With r²SCAN, we obtain for tetragonal ScAuIn5 in P4/mmm a theoretical bandgap of 0.00 eV.
Calculations on monoclinic TaW2Mo8 in C2/m with GGA-PBEsol yield a heat of formation of -0.05 eV per atom.